Simulation summary

When CH3GeNO [Pnma, No. 62] is calculated with SevenNet-l3i5+D3(BJ) (machine-learned potential), the ΔHf is -0.2 eV per atom.
When Sc2Ti2BiSb [Cmmm, No. 65] is calculated with r2SCAN meta-GGA, the ΔHf is -0.6 eV per atom.
When ScCr2AlO6 [R3, No. 146] is calculated with r2SCAN+rVV10, the ΔHf is -3.0 eV per atom.
We ran DFT (PBEsol) on Cu3S2Se [R3m, No. 160] and found that its ΔHf is -0.2 eV per atom.
We ran PET-OMat-S (machine-learned potential) on WNb2Co [R-3m] and found that its ΔHf is 0.3 eV per atom.
When Ni3Ga [Fm-3m, No. 225] is calculated with OFR2, the ΔHf is -0.3 eV per atom.
When W2Ni2AgAu [Imma] is calculated with MACE-MPA-0 (machine-learned potential), the ΔHf is 0.1 eV per atom.
We ran DFT (PBEsol) on Rb2Sc2Sb2S [I4/mmm] and found that its ΔHf is -1.1 eV per atom.
We ran rVV10 on C10H2Cl2O2S2 [C2/c, No. 15] and found that its ΔHf is -0.2 eV per atom.
We ran DFT-LDA on ZrPdCuIn [F-43m, No. 216] and found that its ΔHf is -0.5 eV per atom.
When Mg2AgGaTe3Se [Cc] is calculated with PET-OMat-S (machine-learned potential), the ΔHf is -0.6 eV per atom.
We ran HSE06 hybrid DFT on Li3NbS2Se2 [Cc, No. 9] (Cc configuration, 67% heteroatomic pairs) and found that its ΔHf is -1.2 eV per atom.
We ran SCAN+rVV10 on Sc5RhAu4 [P4/mmm, No. 123] and found that its ΔHf is -1.1 eV per atom.
We ran r2SCAN+rVV10 on Ni2AuCuIn2 [P-6m2, No. 187] and found that its ΔHf is 0.1 eV per atom.
When Nb3Mo2WC2N4 [Cm, No. 8] is calculated with HSE06 hybrid DFT, the ΔHf is -0.5 eV per atom.
When ordered SnHgS0.5Se0.5Te [R3m, No. 160] is calculated with DFT (PBEsol), the ΔHf is -0.2 eV per atom.
We ran DFT (PBEsol) on CuMgSe2 [Cmc21] and found that its ΔHf is -0.5 eV per atom.
When V2Sb [I4/mmm, No. 139] is calculated with r2SCAN-L, the ΔHf is 0.0 eV per atom.
When ordered Zr2CTe0.5Se0.5 [P-6m2, No. 187] is calculated with rVV10 (remark: doubtful: it includes the strain energy of another functional's geometry), the ΔHf is -1.0 eV per atom.
When Sc3Cu2Zn [P4/mmm, No. 123] is calculated with HSE06 hybrid DFT, the ΔHf is -0.3 eV per atom.
When Na2AgBiS4 [I-4] is calculated with LAK (remark: doubtful: it includes the strain energy of another functional's geometry), the ΔHf is -0.6 eV per atom.
We ran PET-MAD-S 1.6 (machine-learned potential) on Pd3Ga2 [P-3m1, No. 164] and found that its ΔHf is -0.6 eV per atom.
When Li2InBiBr6 [R-3, No. 148] is calculated with optB86b-vdW (remark: doubtful: it includes the strain energy of another functional's geometry), the ΔHf is -1.3 eV per atom.
We ran DFT (PBEsol) on HgPbZn8Se6Te4 [C2, No. 5] and found that its ΔHf is -0.4 eV per atom.
We ran r2SCAN meta-GGA on Ta4W3Ru [C2/m] and found that its ΔHf is -0.2 eV per atom.
We ran r2SCAN meta-GGA on LiTiRhPb [F-43m] and found that its ΔHf is -0.5 eV per atom.
When Hf2VSSe5 [P3m1, No. 156] is calculated with DFT-LDA (remark: doubtful: it includes the strain energy of another functional's geometry), the ΔHf is -1.1 eV per atom.
We ran WC on ordered Nb0.75Ta0.25Ti [P4/mmm, No. 123] (remark: doubtful: it includes the strain energy of another functional's geometry) and found that its ΔHf is 0.1 eV per atom.
When Sc4In3N7 [I4/mmm] (I4/mmm order with 38% unlike pairs) is calculated with r2SCAN meta-GGA, the ΔHf is -1.2 eV per atom.
When Ba4Pt2AuZn [P-6m2, No. 187] is calculated with r2SCAN+rVV10, the ΔHf is -0.6 eV per atom.
We ran r2SCAN meta-GGA on K2Li2SrP2 [R-3m, No. 166] and found that its ΔHf is -0.7 eV per atom.
We ran MACE-MPA-0 (machine-learned potential) on Cr2TaZrC4 [P2/m, No. 10] (remark: not the ground state) and found that its ΔHf is -0.3 eV per atom.